Calculated properties

amorphous 5:1:6 indium-gallium-zinc oxide, H on metal at an O vacancy holding one H (charge +1) by HSE06 on r²SCAN geometries (remark: such values missed their lab check, which had only other elements; a learned potential made the glass; some sites include a lasting rearrangement of the glass) => avg. absolute ²H QCC (C_Q, 21 sites) 0.057 MHz, lowest absolute value of C_Q(²H) across 21 sites 0.033 MHz, largest ²H NMR quadrupolar coupling magnitude C_Q in a set of 21 sites 0.082 MHz, 1σ width of the distribution of ²H quadrupolar coupling (C_Q) magnitudes over 21 sites 0.014 MHz, ⟨abs(C_Q)⟩ of ²H over 3 sites bonded to 2 In 0.055 MHz, mean absolute value of C_Q(H-2) over the 3 sites bonded to 2 In plus 1 Zn 0.046 MHz